According to DFT-r2SCAN, orthorhombic Pb₃Ti₈Ge (space group Imm2, no. 44) has a volume of 18 Å³ per atom. At the DFT-r2SCAN level, Al3PSb2 (space group Pmm2) shows a volume of 26 Å³ per atom. At the DFT-PBEsol level, monoclinic HgTi₂IBr₃ (space group Cm, no. 8) shows a volume of 28 Å³ per atom. According to DFT-r2SCAN, hexagonal Hf₂SiN (space group P6₃/mmc, no. 194) has a volume of 15 Å³ per atom.